Calculated properties

crystal & space group & system & experiment & method & result \\
\hline
NaSr2NdTi4O12 & P-42m & - & - & the Bethe-Salpeter equation (on r2SCAN's bands) & BSE binding energy of the lowest singlet exciton 0.388 eV; ΔEST 16.0 meV; splitting between the lowest singlet and the first non-dark singlet 247 meV \\
NbNaO2 & P6_3/mmc & - & - & the Bethe-Salpeter equation (on r2SCAN's bands) & BSE binding energy of the lowest singlet exciton 0.212 eV; ΔEST 80.4 meV; oscillator strength f of the lowest-energy bright exciton, maximized over light polarization 3.5 per nm³; total oscillator strength per unit volume of the lowest-energy bright exciton 2.31 per nm³; splitting between the lowest singlet and the first non-dark singlet 0.000 meV; energy of the first bright exciton relative to the lowest singlet exciton 0.000 meV \\
cubic perovskite strontium titanate & - & - & - & the Bethe-Salpeter equation (on r2SCAN's bands) & BSE binding energy of the lowest singlet exciton 0.221 eV; ΔEST 8.5 meV; oscillator strength f of the lowest-energy bright exciton, maximized over light polarization 2.6 per nm³; total oscillator strength per unit volume of the lowest-energy bright exciton 2.56 per nm³; splitting between the lowest singlet and the first non-dark singlet 11 meV; energy of the first bright exciton relative to the lowest singlet exciton 11 meV \\
yttrium oxyorthogermanate & C2/c & - & - & the Bethe-Salpeter equation (on r2SCAN's bands) & BSE binding energy of the lowest singlet exciton 0.494 eV; splitting between the lowest singlet and the first non-dark singlet 0.000 meV; energy of the first bright exciton relative to the lowest singlet exciton 0.000 meV \\
PtMg2O4 & P4_322 & - & - & the Bethe-Salpeter equation (on r2SCAN's bands) & BSE binding energy of the lowest singlet exciton 1.306 eV; ΔEST 394.3 meV; oscillator strength f of the lowest-energy bright exciton, maximized over light polarization 0.2 per nm³; total oscillator strength per unit volume of the lowest-energy bright exciton 0.16 per nm³; splitting between the lowest singlet and the first non-dark singlet 221 meV; energy of the first bright exciton relative to the lowest singlet exciton 1250 meV \\
SiTeS & C2/m & - & - & the Bethe-Salpeter equation (on r2SCAN's bands) & BSE binding energy of the lowest singlet exciton 0.525 eV; ΔEST 193.7 meV; oscillator strength f of the lowest-energy bright exciton, maximized over light polarization 0.4 per nm³; total oscillator strength per unit volume of the lowest-energy bright exciton 0.13 per nm³; splitting between the lowest singlet and the first non-dark singlet 0.000 meV; energy of the first bright exciton relative to the lowest singlet exciton 0.000 meV \\
YNaP4O12 & C2/c & - & - & the Bethe-Salpeter equation (on r2SCAN's bands) & BSE binding energy of the lowest singlet exciton 1.033 eV; ΔEST 75.7 meV; oscillator strength f of the lowest-energy bright exciton, maximized over light polarization 1.19 per nm³; total oscillator strength per unit volume of the lowest-energy bright exciton 0.40 per nm³; splitting between the lowest singlet and the first non-dark singlet 237 meV; energy of the first bright exciton relative to the lowest singlet exciton 475 meV \\
MoNb4Ba7O20 & P3m1 & - & - & the Bethe-Salpeter equation (on r2SCAN's bands) & BSE binding energy of the lowest singlet exciton 0.495 eV; splitting between the lowest singlet and the first non-dark singlet 372 meV \\
BaTi2O5 & C2 & - & - & the Bethe-Salpeter equation (on r2SCAN's bands) & BSE binding energy of the lowest singlet exciton 0.841 eV; ΔEST 18.9 meV; splitting between the lowest singlet and the first non-dark singlet 310 meV; energy of the first bright exciton relative to the lowest singlet exciton 587 meV \\
BaS3 & P-421m & - & - & the Bethe-Salpeter equation (on r2SCAN's bands) & BSE binding energy of the lowest singlet exciton 0.315 eV; ΔEST 385.8 meV; splitting between the lowest singlet and the first non-dark singlet 0.000 meV \\
ilmenite-type ZnTiO3 & R-3 & - & - & the Bethe-Salpeter equation (on r2SCAN's bands) & BSE binding energy of the lowest singlet exciton 0.558 eV; ΔEST 138.1 meV; oscillator strength f of the lowest-energy bright exciton, maximized over light polarization 0.4 per nm³; total oscillator strength per unit volume of the lowest-energy bright exciton 0.119 per nm³; splitting between the lowest singlet and the first non-dark singlet 14 meV; splitting between the lowest singlet exciton and the first bright exciton 52 meV \\
BaGeTeO6 & P312 & gap: G0W0 & - & the Bethe-Salpeter equation (on r2SCAN's bands) & BSE binding energy of the lowest singlet exciton 0.978 eV; energy of the first bright exciton relative to the lowest singlet exciton 415 meV; splitting between the lowest singlet and the first non-dark singlet 0.000 meV; ΔEST 294.2 meV \\
Zn2TaN3 & Cmc21 & - & - & the Bethe-Salpeter equation (on r2SCAN's bands) & BSE binding energy of the lowest singlet exciton 0.217 eV; ΔEST 10.2 meV; oscillator strength f of the lowest-energy bright exciton, maximized over light polarization 0.5 per nm³; total oscillator strength per unit volume of the lowest-energy bright exciton 0.18 per nm³; splitting between the lowest singlet and the first non-dark singlet 0.000 meV; splitting between the lowest singlet exciton and the first bright exciton 0.000 meV \\
CdLi2I4 & I-42m & - & - & the Bethe-Salpeter equation (on r2SCAN's bands) & BSE binding energy of the lowest singlet exciton 0.600 eV; ΔEST 321.8 meV; oscillator strength f of the lowest-energy bright exciton, maximized over light polarization 3.2 per nm³; total oscillator strength per unit volume of the lowest-energy bright exciton 2.12 per nm³; splitting between the lowest singlet and the first non-dark singlet 0.000 meV; energy of the first bright exciton relative to the lowest singlet exciton 0.000 meV \\
rock-salt rubidium iodide & - & - & exciton binding energy = 0.5 eV (from Wannier series, n=1 and 2 lines, optical exciton series) & the Bethe-Salpeter equation (on r2SCAN's bands) & BSE binding energy of the lowest singlet exciton 0.752 eV; energy of the first bright exciton relative to the lowest singlet exciton 0.000 meV; splitting between the lowest singlet and the first non-dark singlet 0.000 meV; total oscillator strength per unit volume of the lowest-energy bright exciton 7.82 per nm³; oscillator strength f of the lowest-energy bright exciton, maximized over light polarization 7.8 per nm³; ΔEST 174.8 meV \\
CuEr3GeS7 & P6_3 & - & - & the Bethe-Salpeter equation (on r2SCAN's bands) & BSE binding energy of the lowest singlet exciton 0.109 eV; splitting between the lowest singlet and the first non-dark singlet 109 meV \\